{"formula": "K4Ag3AuZr2S8", "sg": "C2", "case": "+1.6% strain applied along the [001] axis", "xc": "r²SCAN", "remark": "doubtful", "hole mass (harmonic mean over directions) [m_e]": 0.780}
{"formula": "MgCdZn2O4", "sg": "R3m", "case": "+2% biaxial strain in the (11-20) plane", "xc": "r²SCAN", "hole mass (harmonic mean over directions) [m_e]": 0.719, "energy relative to the unstrained cell [meV/atom]": 6.672, "mean in-plane stress, positive in tension [GPa]": 4.289}
{"formula": "BaAl2ZrO6", "sg": "I-42m", "xc": "r²SCAN", "hole mass (harmonic mean over directions) [m_e]": 1.020}
{"formula": "Ag3TaSSe3", "sg": "R3m", "xc": "PBEsol", "hole mass (harmonic mean over directions) [m_e]": 0.622, "shear modulus (Hill average) [GPa]": 12.59, "Young's modulus (Hill average) [GPa]": 32.59, "elastic constant C11 [GPa]": 40.81, "elastic constant C12 [GPa]": 15.42}
{"formula": "Y2PtZnO6", "sg": "R-3", "xc": "PBEsol", "hole mass (harmonic mean over directions) [m_e]": 1.407}
{"formula": "n-butane (C4H10)", "case": "ε_biax = -3.6% in the (001) plane, all other strains zero", "xc": "HSE06+D3", "remark": "doubtful: two programs disagree under rVV10", "hole mass (harmonic mean over directions) [m_e]": 3.090}
{"formula": "Cd2SeTe", "sg": "P-4m2", "xc": "PBEsol", "hole mass (harmonic mean over directions) [m_e]": 0.120}
{"formula": "rutile SnO2", "sg": "P42/mnm", "xc": "r²SCAN", "hole mass (harmonic mean over directions) [m_e]": 1.426}